hexagonal Ta₆Nb₃Tl₃N₄ (space group P6₃/mcm) was studied in GGA-PBEsol, where its net magnetization equals 0.0 μB/atom.